[r2SCAN meta-GGA] SrCu3Si2(10-10) slab (P63/mmc), 3.5 Å thick film: work function φ = 3.53 eV
[DFT (PBEsol)] ScAlN2(11-20) slab (P3m1), 6.6 Å thick film: surface energy = 1.62 J/m2
[HSE06 hybrid DFT] NaBi2TaO6 (R3), Mo_Ta center, on 1 of 4 sublattice sites (remark: doubtful: differences from other cells or methods may come from unequal k-meshes, smearings or other settings): largest local spin magnetic moment μ_spin = 0.494 μ_B
[r2SCAN meta-GGA] PtPdGe (P4/nmm): density of states N(E) averaged over approximately EF ± 0.4 eV = 0.219 states/eV per atom
[GAM] indium orthoarsenate(1 1 0) slab (I41/amd), 9.7 Å thick film: conduction band minimum below the vacuum level = 5.70 eV
[PBEsol+DMFT] Heusler FeCo2Ge (Fm-3m), Zn substituting for Co, 1 in 16: maximum dynamically screened moment of a d shell in the paramagnetic state = 2.559 μ_B, instantaneous d-shell moment (maximum over sites) = 2.748 μ_B
[r2SCAN meta-GGA] AuSnSb(0 0 1) slab (P213), 13.3 Å thick film: surface energy = 0.42 J/m2
[DFT-LDA] Mg2Ga2S2Se3 (P-3m1) (remark: doubtful: it includes the strain energy of another functional's geometry): formation energy from the elements = -1.01 eV atom⁻¹
[SCAN+rVV10] CaPd6In6 (Immm) (remark: doubtful: it includes the strain energy of another functional's geometry): formation energy from the elements = -0.59 eV atom⁻¹
[DFT-LDA] Ti3GeN2 (P63/mmc), As_N center, on 1 of 16 sublattice sites: density of states N(E) averaged over approximately EF ± 0.4 eV = 0.493 states/eV per atom
[r2SCAN meta-GGA] Ga7Te10 (R32), V_Te^0 center (site 1 of 5), 34-atom cell, Ga-rich growth conditions: ΔEf = 2.29 eV
[r2SCAN+rVV10] V11Co (Immm), (001) surface, 12.3 Å film: density of states N(E) averaged over approximately EF ± 0.2 eV = 1.218 states/eV per atom
[BEEF-vdW] BaIrGe (P4/nmm), Si_Ge center, on 1 of 16 sublattice sites: density of states N(E) averaged over approximately EF ± 0.4 eV = 0.576 states/eV per atom
[optB88-vdW] SiGe (R3), Sb_Ge center (next to 2 Ge and 2 Si), on 1 of 16 sublattice sites (remark: doubtful: it includes the strain energy of another functional's geometry): substitution energy = 0.62 eV
[r2SCAN meta-GGA] Ge5Si2C (Pm), Al_Ge center (site 4 of 5), 10% Al doping: lattice constant a = 6.507 Å, lattice parameter b = 3.762 Å, cell parameter along the c axis = 6.682 Å, average nearest-neighbor distance at the 4-coordinate dopant site = 2.407 Å, change in cell volume per atom = 0.407 %
[HSE06 hybrid DFT] InSnI3 (C2/m): lattice constant a = 15.53 Å, lattice parameter b = 4.618 Å, cell parameter along the c axis = 12.75 Å, density = 4.657 g/cc, ⟨dNN⟩ = 3.158 Å, interaxial angle β in the conventional cell = 106.6 deg